Simulation summary

formula & space group & case & functional & remark & result \\
\hline
monoclinic Na$_{2}$ScSbSe$_{4}$ & P2/m & - & PET-OMat-S (machine-learned potential) & - & incompressibility 39 GPa \\
orthorhombic Pd$_{2}$CuAuZn & Cmcm & - & PET-OMat-S (machine-learned potential) & - & V/N 14.9 Å^3/atom \\
tetragonal BaMgTe$_{2}$ & P4/mmm & - & PET-OMAD-S (machine-learned potential) & - & minimum optical phonon frequency ω$_{min}$ at the Γ point (imaginary modes negative) -104.9 cm^-1 \\
tetragonal Mg$_{2}$TiPb & P4/mmm & - & DFT-PBEsol & - & C$_{13}$ 35.21 GPa; C$_{33}$ 117.4 GPa; C$_{44}$ 49.77 GPa; Poisson's ratio ν$_{H}$ in the Hill approximation 0.230; longitudinal sound velocity v$_{l}$ (polycrystalline) 4.470 km s⁻¹; transverse sound velocity v$_{t}$ of the polycrystalline aggregate 2.648 km s⁻¹ \\
trigonal TiSnPtSe$_{6}$ & P312 & - & hybrid DFT (HSE06) & doubtful: it includes the strain energy of another functional's geometry & formation energy per atom -0.67 eV per atom \\
hexagonal Nb₃ReS₈ & No. 187 & - & DFT (LDA) & - & electronic density of states near the Fermi level (within about 0.4 eV) 0.662 states/eV per atom \\
cubic Mo$_{3}$Fe & Pm$\bar{3}$n & fixed V$_{3}$Fe cell & PBEsol+DMFT & - & calculated bandgap energy 0.00 eV \\
tetragonal BaYbCu$_{2}$Se$_{2}$F$_{2}$ & P4mm & - & hybrid DFT (HSE06) & doubtful: the pseudopotential, basis or grid may have caused an error & energy at which optical absorption first reaches 10 per micrometre 3.562 eV \\
cubic W$_{3}$Sn & Pm$\bar{3}$n & - & hybrid DFT (HSE06) & - & calculated bandgap energy 0.00 eV \\
cubic Ru$_{3}$Si & Fm$\bar{3}$m & - & r²SCAN+rVV10 & - & electronic density of states near the Fermi level (within about 0.2 eV) 0.909 states/eV per atom; avg. Fermi velocity v$_{F}$ 2.737 10⁵ m/s; spin polarisation in the vicinity of the Fermi level 28.93 %; max. atomic spin moment m$_{s}$ 1.712 μ_B \\
Pd5AuP & P4/mmm & - & MS-PBEl & - & electronic density of states near the Fermi level (within about 0.2 eV) 0.494 states/eV per atom \\
Kr & Im-3m & - & PET-OMAD-S+D3(BJ) (machine-learned potential) & - & V/N 91.0 Å^3/atom \\
rhombohedral Sc$_{3}$IrO$_{6}$ & R$\bar{3}$ & under biaxial strain of -0.5% in the (0001) plane & DFT-PBEsol & doubtful & hole effective mass (harmonic mean over directions) 2.272 m_0 \\
Hg2Cd2STe3 & Pmmm & - & optB88-vdW & - & calculated bandgap energy 0.00 eV \\
trigonal SnZnSe$_{2}$ & P3m1 & P = 2 GPa & vdW-DF2 & doubtful: the gap is so narrow that the bands may be crossed or inverted & calculated E$_{g}$ (direct) 0.015 eV \\
orthorhombic Cr$_{2}$TaMoC$_{4}$ & Pmm2 & ordered, space group Pmm2, 44% unlike pairs & DFT (r2SCAN) & - & a 2.863 Å; lattice parameter b 5.511 Å; unit cell dimension c 4.895 Å; density ρ 9.223 g/cm3; mean distance to the closest neighbouring atom 2.098 Å \\
triclinic C$_{18}$H$_{12}$N$_{4}$ & P$\bar{1}$ & - & r²SCAN+D3(BJ) & - & m$_{e}$* 1.36 m_0 \\
trigonal CoNiW$_{2}$P$_{4}$ & P$\bar{3}$m1 & P = 3 GPa & DFT (LDA) & - & electronic density of states near the Fermi level (within about 0.2 eV) 0.303 states/eV per atom \\
trigonal Ba$_{6}$NiAu & P$\bar{3}$1c & fixed Ba$_{6}$NiCu cell & DFT (r2SCAN) & - & electronic density of states near the Fermi level (within about 0.4 eV) 0.907 states/eV per atom; G$_{H}$ 7.33 GPa; Hill Young's modulus E$_{H}$ 18.56 GPa; C$_{11}$ 22.64 GPa; C$_{12}$ 8.07 GPa; C$_{13}$ 7.30 GPa \\
Ta3TiC2Ge2 & P3m1 & - & DFT (r2SCAN) & - & density ρ 11.32 g/cm3; mean distance to the closest neighbouring atom 2.309 Å; a 3.194 Å; unit cell dimension c 12.61 Å; average Ta-site bond length (3 nearest neighbors) 2.191 Å \\
Cd4Se3Te & Cm & +2.4% biaxial strain in the (100) plane, other dimensions held & DFT-PBEsol & doubtful: the gap is so narrow that the bands may be inverted & m$_{e}$* 0.04 m_0 \\
rutile vanadium dioxide & - & - & PBEsol+DMFT & - & largest persistent d-electron local moment in the paramagnet 0.647 μ_B; largest instantaneous d-shell magnetic moment 1.572 μ_B; mass enhancement m*/m 2.050 \\
monoclinic ZrTiFe$_{7}$ & Cm & - & DFT (r2SCAN) & doubtful & magnetic moment 1.57 Bohr magnetons per atom \\
tetragonal Ag$_{2}$CoSnS$_{4}$ & I$\bar{4}$ & - & hybrid DFT (HSE06) & - & V/N 23.1 Å^3/atom \\